uncovered W(110) vs. NH2/NH-terminated amorphous Si3N4 (4.3 and 4.3 per nm² respectively), initial uptake of tetrakis(dimethylamido)molybdenum after the inhibitor (dimethylamino)trimethylsilane (100 Pa; a layer with a one-molecule gap in each cell wherever it stays), precursor at 10 Pa by transition-state theory on rev-vdW-DF2//r²SCAN+rVV10 (no better than guessing on published processes) (remark: this method missed its lab check on sticking probabilities; first steps on ideal surfaces, not a film's selectivity; one patch of a glass that a learned potential made; the limits are for a further step that takes 1 s or no time; the reference surface relaxed to a lower form; the slab has a lower form; this approach missed its lab check on selectivity; uptake on W(110) may be too high) → lower bound on log10(r_uptake on W(110) / r_uptake on Si3N4) at 350 °C 3.5, upper limit of the log10 uptake-rate ratio W(110)/Si3N4 at 350 °C 7.1